amorphous InGaZnO4, O atom (bonded to 1 In and 1 Ga; 3.37 Å from the defect) at interstitial H (charge -1; as H on metal; nearest metals Zn at 1.7 Å, Zn at 1.7 Å, Ga at 2.8 Å, Zn at 3.4 Å and Ga at 3.5 Å) | r2SCAN (remark: not checked against measurements; a learned potential made the glass; usually not the lowest form at this charge; includes a lasting rearrangement of the glass; without the cell's charged background, about 0.2 eV higher per unit of positive charge; with the core hole its sign may differ) | initial-state O 1s core-level binding energy shift relative to the O average in the defect-free film: -0.93 eV | initial-state ΔBE(O 1s) vs. the same atom without the defect: 0.11 eV